At the PBEsol, with HSE06's band energies level, InSiTe₃ (space group P3̄1m, No. 162) (carriers: electrons) shows an acoustic phonon contribution to electron resistivity (to the nearest 5%) of 10 % and a HSE06 electron DOS effective mass of 1.02 m_0.